Computed values

* SiO2 (Pna2_1): DFT (PBE) calculated electronic band gap 5.6 eV [observed: SiO2 (phase not stated): band gap = 9.0 eV (300 K)]
* Sn2SiGe5 (P-42m): LAK (remark: doubtful: the gap is so narrow that the bands may be crossed or inverted) calculated electronic band gap 0.1 eV
* In5P2AsSb2 (R3m), (11-20) face, film 8.7 angstroms in thickness: DFT (PBEsol) calculated electronic band gap 0.9 eV
* HfGeO4 (I41/a), (001) surface, 7.8 Å film: DFT (PBEsol) calculated electronic band gap 3.7 eV
* MnSnGe (P4/nmm), (100) face, film 6.5 angstroms in thickness: DFT (PBE) (remark: not the ground state) calculated electronic band gap 0.0 eV
* LiBeAs (P4/nmm), (001) face, film 18.2 angstroms in thickness: PBE0@PBE calculated electronic band gap 2.4 eV
* BiSbSeTe2 (P2/m), isolated sheet, 1 ML: HSE03 calculated electronic band gap 1.0 eV
* Ti3NbCN3 (R3m): revPBE calculated electronic band gap 0.0 eV